Computed values

crystal & symmetry & case & theory & remark & formation energy [eV] \\
\hline
BaAu4In6 & P-6m2 & neutral Au-on-In antisite (11-fold site), 33-atom cell, from the pure elements & GGA-PBEsol & doubtful & 0.09 \\
Mn2FeInN & P4/mmm, no. 123 & neutral manganese monovacancy (V(Mn)), 30-atom supercell, referenced to the pure elements & HSE & doubtful: it includes the strain energy of another functional's geometry & -0.15 \\
Ba3ZrTi2O9 & P-3m1, no. 164 & neutral titanium monovacancy (V(Ti)), 30-atom supercell, referenced to the pure elements & r²SCAN & - & 16.18 \\
MgBi2 & C2/m, no. 12 & neutral bismuth monovacancy (V(Bi)) (12-fold site), 36-atom simulation cell, Bi-rich chemical potentials & HSE & doubtful: it includes the strain energy of another functional's geometry & 0.21 \\